Calculated properties

We ran hybrid DFT (HSE06) on a silicon atom occupying a nitrogen lattice site (Si$_{\mathrm{N}}$) in wurtzite gallium nitride (charge state q = 0, spin S = 1/2) (remark: from a small supercell, whose images affect the defect strongly) and found that its on-site IFC of Si (softest axis) is 13.9 eV/Å², its on-site force constant of Si along the intermediate principal axis is 18.3 eV/Å² and its on-site IFC of Si (stiffest axis) is 22.3 eV/Å².